Simulation summary

Crystal, Space group, Case, Theory, Remark, Result
Ag₃Au₄Pd, "I4/mmm, #139", -, vdW-DF-cx, -, N(E) within ~0.2 eV of E_F 0.306 states/eV per atom
Ag₆Y₂Ca, "P6/mmm, #191", -, optPBE-vdW, -, N(E) within ~0.2 eV of E_F 0.625 states/eV per atom
AgPdCa₄(101) slab, "P4/mcc, #124", t_film = 9.5 Å, HSE06, -, N(E) within ~0.2 eV of E_F 0.543 states/eV per atom
Au₄HfMg₃(110) slab, "P4/mmm, #123", t_film = 9.1 Å, r2SCAN, doubtful, N(E) within ~0.2 eV of E_F 0.521 states/eV per atom
Al₂MnCr, "P4mm, #99", -, PBEsol+SOC, -, N(E) within ~0.2 eV of E_F 0.365 states/eV per atom
Nb2CuSi2, Immm, -, HSE06, -, N(E) within ~0.2 eV of E_F 0.357 states/eV per atom
IrLa₂Ca(112̄0) slab, "R3̄m, #166", t_film = 4.1 Å, HSE06, -, N(E) within ~0.2 eV of E_F 0.902 states/eV per atom
In₃RhCa₃Ge₂, -, "thin (101̄0)-oriented layer, thickness ≈ 13 Å, indices referred to the ordered cell, Sr substituted for the outermost Ca", LDA, -, N(E) within ~0.2 eV of E_F 0.654 states/eV per atom
AlGaBa(112̄0) slab, "P6̄m2, #187", t_film = 17.7 Å, PBEsol+D3(BJ), -, N(E) within ~0.2 eV of E_F 0.729 states/eV per atom
Ca, -, "(0001) film, about 13 Å thick, with La for the outermost Ca", EV93, -, N(E) within ~0.2 eV of E_F 2.420 states/eV per atom
Zr5FePt2, Pbam, "(100) surface, 3.6 Å film", LDA, -, N(E) within ~0.2 eV of E_F 0.969 states/eV per atom
Y2C, -, "(001) film, about 8 Å thick, with Sc for the outermost Y", r2SCAN, -, N(E) within ~0.2 eV of E_F 0.634 states/eV per atom
Sn₂Ir(311) slab, "Fm3̄m, #225", t_film = 3.8 Å, r2SCAN+SOC, -, N(E) within ~0.2 eV of E_F 0.610 states/eV per atom
BiGa₂In₆(100) slab, "C2/m, #12", t_film = 9.6 Å, WC, doubtful, N(E) within ~0.2 eV of E_F 0.402 states/eV per atom
AlAg₃(001) slab, "C2/c, #15", t_film = 7.0 Å, r2SCAN+D3(BJ), doubtful, N(E) within ~0.2 eV of E_F 0.427 states/eV per atom
MnGaGe, I4/mmm, "(001) surface, 11.5 Å film", PBEsol, -, N(E) within ~0.2 eV of E_F 0.721 states/eV per atom; spin polarisation near the Fermi level -28.13 %; largest local spin magnetic moment μ_spin 2.030 μB
Cu₂CaAs₂(100) slab, "P4/nmm, #129", t_film = 6.2 Å, PBEsol, -, N(E) within ~0.2 eV of E_F 0.528 states/eV per atom
Ir₂Sc₃Mg(110) slab, "P4/mmm, #123", t_film = 6.6 Å, PBEsol, doubtful, N(E) within ~0.2 eV of E_F 0.885 states/eV per atom
SrAu2Ga2Sn, P-3m1, -, r2SCAN, -, N(E) within ~0.2 eV of E_F 0.341 states/eV per atom
Al2PAs, R-3m, "(11-20) surface, 7.2 Å film", LDA, -, N(E) within ~0.2 eV of E_F 0.092 states/eV per atom
Zr₄CSb₂As(112̄0) slab, "P3̄m1, #164", t_film = 9.0 Å, HSE06, -, N(E) within ~0.2 eV of E_F 0.336 states/eV per atom
YPt2Ga, -, "(10-10) film, about 11 Å thick (on the ordered crystal's own axes), with Au for the outermost Pt", WC, -, N(E) within ~0.2 eV of E_F 0.539 states/eV per atom
V₃Ti(001) slab, "Cmcm, #63", t_film = 8.4 Å, HSE06, -, N(E) within ~0.2 eV of E_F 0.879 states/eV per atom
Nb2Pt, -, "(101) film, about 12 Å thick", r2SCAN, -, N(E) within ~0.2 eV of E_F 0.982 states/eV per atom